## Ba2NbO4 (I4/mmm)
PBEsol results
shear modulus: 56 GPa
Young's modulus: 145 GPa

## zirconium niobium oxide Zr15NbO32 (I222, #23)
r2SCAN results
enthalpy of formation: -3.65 eV/atom

## W6Mo intermetallic (R-3, #148), (21-31) face
r2SCAN results
surface energy σ: 3.48 J/m2

## NaO8Se2Y (I-4, #82)
HSE06 results
calculated E_gap: 5.73 eV